{"formula": "B6NP5", "sg": "Pmm2", "xc": "DFT (PBEsol)", "frequency of the lowest Γ-point optical mode (negative values denote imaginary frequencies) [cm-1]": 202.5, "strong-absorption edge at α = 10 × 10⁴ cm⁻¹ [eV]": 3.434, "reflectance at 589 nm [%]": 28.86, "n(589 nm)": 3.320, "extinction coefficient at 589 nm": 0.063, "n(193 nm)": 3.196}
{"formula": "CsPbH", "sg": "P21/m", "xc": "r2SCAN meta-GGA", "frequency of the lowest Γ-point optical mode (negative values denote imaginary frequencies) [cm-1]": 44.01}
{"formula": "GeC", "sg": "P3m1", "case": "P = 20 GPa", "xc": "GFN1-xTB (tight binding)", "frequency of the lowest Γ-point optical mode (negative values denote imaginary frequencies) [cm-1]": 86.18}
{"formula": "GaB3P2Sb2", "sg": "Amm2", "xc": "DFT (PBEsol)", "frequency of the lowest Γ-point optical mode (negative values denote imaginary frequencies) [cm-1]": 43.22}
{"formula": "BaPbHf2O6", "sg": "Pmm2", "case": "+2.25% shear strain between [001] and [010]", "xc": "DFT (PBEsol)", "frequency of the lowest Γ-point optical mode (negative values denote imaginary frequencies) [cm-1]": 36.41, "mean electronic dielectric constant ε∞": 5.329, "zero-frequency electronic refractive index (directional average)": 2.308}
{"formula": "Ta5Al3", "sg": "I4/mcm", "xc": "PET-MAD-S 1.6 (machine-learned potential)", "frequency of the lowest Γ-point optical mode (negative values denote imaginary frequencies) [cm-1]": 34.98}
{"formula": "CdZn6S7", "sg": "R3m", "xc": "Stillinger-Weber (force field)", "frequency of the lowest Γ-point optical mode (negative values denote imaginary frequencies) [cm-1]": 33.61}
{"formula": "Cr6C5", "sg": "C2/m", "xc": "DFT (PBEsol)", "frequency of the lowest Γ-point optical mode (negative values denote imaginary frequencies) [cm-1]": 174.1}
{"formula": "Zr2V6SiGe3", "sg": "C2", "xc": "MACE-MPA-0 (machine-learned potential)", "frequency of the lowest Γ-point optical mode (negative values denote imaginary frequencies) [cm-1]": 98.16}
{"formula": "SrPdSi2", "sg": "Cmcm", "xc": "SevenNet-0 (machine-learned potential)", "frequency of the lowest Γ-point optical mode (negative values denote imaginary frequencies) [cm-1]": 53.97}
{"formula": "UCo5Si3", "sg": "P4/mmm", "xc": "PET-OMat-S (machine-learned potential)", "frequency of the lowest Γ-point optical mode (negative values denote imaginary frequencies) [cm-1]": 95.20}
{"formula": "ScHfGa4", "sg": "F-43m", "xc": "PET-OMAD-S (machine-learned potential)", "frequency of the lowest Γ-point optical mode (negative values denote imaginary frequencies) [cm-1]": 67.75}